First-principles data

With HSE06+D3(BJ), we obtain for Sb substituting for Se (site 6 of 7) in Sn3GeSSe7 in Cm (1 in 21) (remark: doubtful: it includes the strain energy of another functional's geometry) a substitution energy of 2.1 eV.

Calculations on Mg substituting for Zn in Ni6Zn2N in P4/mmm (1 in 8) with GGA-PBEsol yield a substitution energy of 0.0 eV.